Simulation summary

We ran r²SCAN on rescaled RPBE geometries on the B–vacancy complex in cubic elemental iron in Im-3m (FM, B coordinated by 14 Fe) (remark: not checked against measurements; this functional tends to overestimate metals' moments) and found that its interstitial B–vacancy binding energy without zero-point correction (positive = attractive) is 2.04 eV and its E_bind of the B interstitial to the vacancy (positive if bound, ZPVE calculated with RPBE) is 2.13 eV.
When the B–vacancy complex in cubic nickel in Fm-3m (FM, B coordinated by 8 Ni) is calculated with r²SCAN on rescaled RPBE geometries (remark: not checked against measurements; this functional tends to overestimate metals' moments), the interstitial B–vacancy binding energy without zero-point correction (positive = attractive) is 1.10 eV and the E_bind of the B interstitial to the vacancy (positive if bound, ZPVE calculated with RPBE) is 1.17 eV.